Simulation summary

(2×2)-O_hcp/Ru(0001) at θ_O = 0.25, surface Ru atom (bonded to 9 Ru, and to N of the adsorbate; 1.1 Å below the adsorbate-free surface's top heavy atom; one of 2 alike) beside intact adsorbed Hf(NMe2)4, at a coverage of 0.99/nm² by r²SCAN+rVV10 → min. Ru-Ru bond distance 2.65 Å, largest bond length d(Ru–Ru) 2.76 Å, Ru–N(ads) bond length 2.26 Å